First-principles data

Formula & Symmetry & Theory & Result \\
\hline
Y3AsTe3 & P6_3/m & HSE & theoretical smallest valence-to-conduction band separation at the same k-point 0.57 eV; theoretical electronic band gap Eg with SOC included 0.43 eV; theoretical minimum direct band gap with spin-orbit coupling 0.43 eV \\
C6H26N4O10S2 & P-1 & r2SCAN+rVV10 & energy above hull (E_hull) 86 meV atom⁻¹; cohesive energy 4.02 eV/atom; mass per unit volume 1.63 g/cm³ \\
MoK2O3S & C2/m & r²SCAN & elastic modulus c11 47.9 GPa; elastic modulus c12 16.4 GPa; elastic modulus c13 18.8 GPa; elastic modulus c22 51.0 GPa; elastic modulus c23 11.8 GPa; elastic modulus c33 47.2 GPa \\
Sc4CO3 & Pm-3m & r²SCAN & Vzz at the C nucleus 0.00 ×10²¹ V/m²; Vzz at the O nucleus 1.32 ×10²¹ V/m²; asymmetry parameter η of the O EFG tensor 0.00; unsigned quadrupole coupling constant (QCC) of O 0.820 MHz; highest ν_NQR(O) 0.246 MHz \\
Na2SeO3 & P2_1/c & r²SCAN & average atomic basin volume of sodium from Bader analysis 8.5 Å³; average atomic basin volume of selenium from Bader analysis 15.2 Å³; average atomic basin volume of oxygen from Bader analysis 16.7 Å³ \\
FeMn3B4 & Pm & r²SCAN & B0 233 GPa \\
RhLuF7 & P2_1 & r²SCAN & m*_DOS (electrons) 9.2 m_0; conduction-band effective DOS at 300 K 7e+20 cm⁻³; energy separation to the next conduction band of the same spin 0.00 eV; energy separation to the opposite-spin conduction band minimum 1.96 eV; effective mass (holes) 23 m_0; DOS effective mass m*_DOS (holes) 9.1 m_0 \\
In4Au2Sr3 & C2/m & r²SCAN & average QTAIM charge of Sr 1.38 e; average QTAIM charge of Au -1.24 e; average QTAIM charge of In -0.41 e \\
Cu2FeCl6 & P-1 & r2SCAN+U+rVV10 shifted to the HSE06 gap & theoretical absorption onset energy minus bandgap 0.00 eV; direct optical absorption onset E_onset at 10 μm⁻¹ 1.33 eV; direct-transition absorption coefficient α(589 nm) 2.0 per μm; ideal PCE at 0.5 μm absorber thickness (direct transitions only) 32.2 % \\
PdZr2As2 & P6_3/mmc & r²SCAN & Vzz at the Zr nucleus -1.13 ×10²¹ V/m²; asymmetry parameter η of the Zr EFG tensor 0.00; unsigned quadrupole coupling constant (QCC) of Zr 4.82 MHz; highest ν_NQR(Zr) 1.45 MHz \\
LiTmSiO4 & Pnma & r²SCAN & G 55.5 GPa; Young's modulus 140 GPa; Poisson ratio 0.26; mass per unit volume 5.48 g/cm³; bulk modulus under hydrostatic loading 97.3 GPa; elastic anisotropy index Aᵁ 0.12 \\
C14H9IN4O2 & P2_1 & r2SCAN+rVV10 & average atomic basin volume of carbon from Bader analysis 10.6 Å³; average atomic basin volume of hydrogen from Bader analysis 6.4 Å³; average atomic basin volume of oxygen from Bader analysis 16.6 Å³; average atomic basin volume of nitrogen from Bader analysis 11.0 Å³; average atomic basin volume of iodine from Bader analysis 43.2 Å³ \\
Pt4Ca3Ba2 & P2_1/c & r²SCAN & V/N 26.4 Å³ per atom \\
Al4ZnAu & P4/mmm & r²SCAN & free-carrier plasma energy without interband screening 5.78 eV; lowest principal unscreened plasma frequency 5.02 eV; lowest-energy plasmon 15.57 eV; absorptance averaged over the solar spectrum in the opaque limit 40 %; visible light transmittance of a 10 nm film 19 %; width of the energy range where the principal components of Re ε differ in sign 0.00 eV \\
Au3Fe & P4/mmm & r²SCAN & imaginary dielectric function ε2 (interband only) at 3 eV 8.6; imaginary dielectric function ε2 (interband only) at 5 eV 6.0 \\
Sn2Cr & Fddd & r²SCAN & size of the spin moment per chromium atom with spin-orbit interaction included 3.29 μ_B \\
LuTiGe & P4/nmm & r²SCAN & d ln μ/d ln V of the magnetic moment μ 0.49; bulk modulus under hydrostatic loading 99.7 GPa \\
InSc5 & Cmmm & r²SCAN & elastic modulus c44 56.1 GPa; elastic modulus c55 55.1 GPa; elastic modulus c66 56.5 GPa \\
Ru2Ba2P2N & C2/m & r²SCAN & B0 84 GPa \\
Au2InGa & P21/m & r²SCAN & imaginary dielectric function ε2 (interband only) at 0.5 eV 93; imaginary dielectric function ε2 (interband only) at 0.75 eV 72; imaginary dielectric function ε2 (interband only) at 1 eV 70; imaginary dielectric function ε2 (interband only) at 1.25 eV 47; imaginary dielectric function ε2 (interband only) at 1.5 eV 40; imaginary dielectric function ε2 (interband only) at 2 eV 23 \\
In2MgSe2S2 & R-3m & r2SCAN+rVV10 shifted to the HSE06 gap & refractive index at 589 nm (E ⊥ c) 2.58; refractive index nc at 589 nm 2.70 \\
CsKPo & Pnma & r2SCAN+rVV10 & energy above hull (E_hull) 0.0 meV atom⁻¹; cohesive energy 2.52 eV/atom; mass per unit volume 4.44 g/cm³; ΔEf with SOC -1.072 eV/atom \\
Rh8Ba3B6 & Fmmm & r²SCAN & Ba 5d contribution to N(EF) in states per eV per Ba atom 0.13; Rh 4d contribution to N(EF) in states per eV per Rh atom 0.27; B 2p contribution to N(EF) in states per eV per B atom 0.25 \\
C3H12N12O3 & P-1 & r2SCAN+rVV10 & average QTAIM charge of C 1.23 e; average QTAIM charge of H 0.36 e; average QTAIM charge of O -0.60 e; average QTAIM charge of N -0.51 e \\
Pt3TiLa2Si4 & P-4m2 & r²SCAN & interband ε2 averaged over 800–2500 nm 27 \\
PuNiBr6 & C2/m & HSE & theoretical bandgap 1.85 eV \\
SnRh2Ca8 & C2/m & r²SCAN & Vzz at the Rh nucleus -1.55 ×10²¹ V/m²; asymmetry parameter η of the Rh EFG tensor 0.13; Vzz at the Sn nucleus 7.68 ×10²¹ V/m²; asymmetry parameter η of the Sn EFG tensor 0.59 \\
BaSrZrS4 & I4mm & r2SCAN+rVV10 shifted to the HSE06 gap & refractive index at 589 nm (E ⊥ c) 2.84; refractive index nc at 589 nm 2.81 \\
InSc3P & Pm-3m & r²SCAN & Vzz at the Sc nucleus -7.95 ×10²¹ V/m²; asymmetry parameter η of the Sc EFG tensor 0.00; unsigned quadrupole coupling constant (QCC) of Sc 42.3 MHz; highest ν_NQR(Sc) 9.07 MHz; Vzz at the In nucleus 0.00 ×10²¹ V/m²; Vzz at the P nucleus 0.00 ×10²¹ V/m² \\
Al12FeV & Amm2 & r²SCAN & enthalpy of formation -0.10 eV/atom \\
Rh2MnTe4 & Fd-3m & r2SCAN+rVV10 & size of the spin moment per manganese atom with spin-orbit interaction included 4.12 μ_B \\
Sr2FeReO6 & C2/m & r2SCAN+U & per-atom electron population of the occupied Fe(3d) states 6.1; barycentre of the filled part of the Fe 3d band referenced to the Fermi energy -4.48 eV; per-atom electron population of the occupied Re(5d) states 4.1; barycentre of the filled part of the Re 5d band referenced to the Fermi energy -6.26 eV; per-atom electron population of the occupied O(2p) states 5.1; barycentre of the filled part of the O 2p band referenced to the Fermi energy -4.76 eV \\